r²SCAN+rVV10 gives a single Mo adatom on Ta(110) with Zn in a quarter of its top layer (remark: the added element's arrangement is assumed) a shortest adatom–Ta bond length at the global-minimum site of 2.41 Å, a perpendicular height over the clean surface's highest atom, in the most favorable site of 1.35 Å, a Bader charge at the lowest-energy site of -0.46 e and an unsigned Hirshfeld spin moment of the adatom in its ground-state adsorption site of 0.00 μ_B.